Calculated properties

We ran GGA-PBEsol on Ge substituting for Si (5-fold site) in La2Pt4SnSi3 (C222) (1 in 9) and found that its density of states N(E) averaged over approximately E_F ± 0.4 eV is 0.507 states/eV per atom.
When La7In (Fm-3m) is calculated with r²SCAN, the density of states N(E) averaged over approximately E_F ± 0.4 eV is 1.385 states/eV per atom.
When a Ni_Al center in YGa4Al (Pmma) (1 in every 4 substituted) is calculated with HSE, the density of states N(E) averaged over approximately E_F ± 0.4 eV is 0.329 states/eV per atom.
We ran GGA-PBEsol on a neutral Y-on-Te antisite in CaYTeSe (R3m) (28-atom cell) and found that its density of states N(E) averaged over approximately E_F ± 0.4 eV is 0.497 states/eV per atom.
When Ba9SrCa2 (P4/mmm) is calculated with GGA-PBEsol, the density of states N(E) averaged over approximately E_F ± 0.4 eV is 1.390 states/eV per atom.
When Sc substituting for Ca in CaPd6Bi (P4/mmm) (1 in 4) is calculated with r²SCAN, the density of states N(E) averaged over approximately E_F ± 0.4 eV is 0.457 states/eV per atom.
We ran HSE on Zr3Ti3Ge2P (P-62m) and found that its density of states N(E) averaged over approximately E_F ± 0.4 eV is 0.287 states/eV per atom.
When a neutral Mg vacancy (site 1 of 2) in Mg4ZrNb3N8 (R-3m) (32-atom cell) is calculated with optB86b-vdW (remark: doubtful: the average over energy may be far from the value at the Fermi level itself, and can even change the other way), the density of states N(E) averaged over approximately E_F ± 0.4 eV is 0.242 states/eV per atom.
We ran SCAN on Fe6CoPt (P4/mmm) and found that its density of states N(E) averaged over approximately E_F ± 0.4 eV is 0.486 states/eV per atom, its spin polarization P close to the Fermi level is -45.04 % and its maximum atom-resolved spin moment is 2.962 μB.
When a neutral Ti-on-Ir antisite in Ti3Ir (Immm) (36-atom cell) is calculated with GGA-PBEsol, the density of states N(E) averaged over approximately E_F ± 0.4 eV is 1.138 states/eV per atom.
We ran DFT-LDA on Lu2NiGa (P4/mmm) and found that its density of states N(E) averaged over approximately E_F ± 0.4 eV is 0.557 states/eV per atom.
We ran GGA-PBEsol on Sn substituting for Ti in Hf5TiN6 (P-6m2) (1 in 4) and found that its density of states N(E) averaged over approximately E_F ± 0.4 eV is 0.275 states/eV per atom.
We ran GGA-PBEsol on a neutral Au vacancy in PtPd3Au2 (P4/mmm) (24-atom cell) and found that its density of states N(E) averaged over approximately E_F ± 0.4 eV is 1.201 states/eV per atom.
We ran r2SCAN+SOC on a Ba_La center in Rb2LaOsO6 (Fm-3m) (1 in every 4 substituted) and found that its density of states N(E) averaged over approximately E_F ± 0.4 eV is 0.374 states/eV per atom.
We ran HSE on an As_Ge center in Sc4Ru7Ge6 (Im-3m) (1 in every 12 substituted) and found that its density of states N(E) averaged over approximately E_F ± 0.4 eV is 0.509 states/eV per atom.
We ran GGA-PBEsol on a neutral Ti vacancy (next to 6 Au, 6 Ti and 2 Zr) in ZrTi3Au4 (P4mm) (32-atom cell) and found that its density of states N(E) averaged over approximately E_F ± 0.4 eV is 0.718 states/eV per atom.
We ran r²SCAN on a Ga_Au center in Au2Cu (I4/mmm) (1 in every 18 substituted) and found that its density of states N(E) averaged over approximately E_F ± 0.4 eV is 0.290 states/eV per atom.
We ran GGA-PBEsol on Cu substituting for Ag in Ag2V3S6Te (P-62m) (1 in 6) and found that its density of states N(E) averaged over approximately E_F ± 0.4 eV is 0.439 states/eV per atom.
When an Al_Rh^{×} center in LaRhPd2Al4 (R-3m) (32-atom host supercell) is calculated with r2SCAN+SOC, the density of states N(E) averaged over approximately E_F ± 0.4 eV is 0.435 states/eV per atom.
When a F_O center in Sc3ZnO (P6_3/m) (1 in every 6 substituted) is calculated with SOGGA11, the density of states N(E) averaged over approximately E_F ± 0.4 eV is 0.918 states/eV per atom.
We ran r2SCAN+rVV10 on an Ir_Ag^{×} center (site 2 of 3) in Sc6IrAg5 (C2/m) (36-atom host supercell) and found that its density of states N(E) averaged over approximately E_F ± 0.4 eV is 0.698 states/eV per atom.
When a N_C center (site 4 of 8) in Nb3Si5C8 (P3m1) (x_N = 4.17%) is calculated with r²SCAN, the density of states N(E) averaged over approximately E_F ± 0.4 eV is 0.365 states/eV per atom.
We ran optB88-vdW on Sn substituting for Fe (next to 8 Fe) in Fe11Si5 (Pm-3m) (4.55% Sn) and found that its density of states N(E) averaged over approximately E_F ± 0.4 eV is 0.690 states/eV per atom, its spin polarization P close to the Fermi level is 36.45 %, its total spin magnetic moment of the cell is 20.24 μB and its maximum atom-resolved spin moment is 2.543 μB.
We ran GGA-PBEsol on a neutral La vacancy (next to 1 As, 2 S and 3 Te) in La8AsTe4S3 (R-3m) (32-atom cell) and found that its density of states N(E) averaged over approximately E_F ± 0.4 eV is 0.463 states/eV per atom.